First-principles data

Calculations on cadmium at the indium position in In$_{2}$Pd$_{3}$La (P6$_{3}$/mmc, No. 194) (x_Cd = 25%) with BEEF-vdW yield a density of states within about 0.4 eV of the Fermi level of 0.535 states/eV per atom.
With HSE06, we obtain for antimony at the arsenic position in InTa$_{4}$C$_{2}$As (P$\bar{6}$m2, No. 187) (substituted fraction x = 1/4) a density of states within about 0.4 eV of the Fermi level of 0.323 states/eV per atom.